First-principles data

| crystal | space group | case | method | work function [eV] |
|---|---|---|---|---|
| Mn2TiSe4 | Cm | (010) surface, 8.7 Å film | r2SCAN+rVV10 | 5.2 |